{"compound": "AlTaO4", "space_group": "Pbcn", "method": "r²SCAN", "r2SCAN-BTE phonon thermal conductivity at room temperature, maximised over all directions [W/(m K)]": 13.99}
{"compound": "hexagonal AlNb3C2", "space_group": "P63/mmc, #194", "method": "phonons alone in r2SCAN, at 300 K", "mean free path of conduction electrons at room temperature with the r2SCAN meta-GGA [nm]": 6.3}